{"compound": "Rh6NiAl5", "space_group": "Cmmm", "method": "DFT (PBEsol)", "a [angstrom]": 4.188, "b [angstrom]": 12.56, "unit cell dimension c [angstrom]": 5.911, "D_calc [g/cm3]": 8.664, "nearest-neighbor distance averaged over all atoms [angstrom]": 2.547, "shortest interatomic distance [angstrom]": 2.528}